First-principles data

| compound | space group | system | theory | remark | result |
|---|---|---|---|---|---|
| Ru2IrCuAl4 | P4/mmm | neutral Ir antisite on the Ru site (site 1 of 2), 32-atom supercell | r2SCAN+rVV10 | - | density of states within about 0.4 eV of the Fermi level 0.259 states/eV per atom |
| Ti5Ru8Al3 | P2/m | neutral Ru-on-Al antisite (site 1 of 2), 32-atom cell, from the pure elements | PET-OMat-S (machine-learned potential) | - | formation energy 2.46 eV |
| ScRhNi4 | F-43m | Co dopant on a Ni site, 1 of 16 replaced | HSE03 | doubtful: the cells may be in different spin or electronic states, so their differences needn't come from the stated change | density of states within about 0.4 eV of the Fermi level 0.448 states/eV per atom; spin polarisation near the Fermi level -44.08 %; net spin moment of the cell 13.69 μB; largest spin moment on one atom 2.239 μB |
| M-yttrium tantalate | - | Ga dopant on a Ta site, 1 of 4 replaced | r2SCAN | - | net spin moment of the cell 2 μB; largest spin moment on one atom 0.684 μB |
| silica | C2/m | Fe dopant on a Si site (site 1 of 3), 1 of 12 replaced | BEEF-vdW | - | net spin moment of the cell 4 μB; largest spin moment on one atom 3.085 μB |
| BaSrRu2O6(100) surface | I-42m | 11.1 Å thick layer | HSE06 | - | largest spin moment on one atom 1.214 μB |
| Zr3Pd2In | P4/mmm | (110) surface, 8.9 Å film | PBEsol | - | density of states within about 0.2 eV of the Fermi level 1.061 states/eV per atom |
| CaGa2SiN4(100) surface | I-42m | 9.8 Å thick layer | TASK | - | ionization energy 5.29 eV |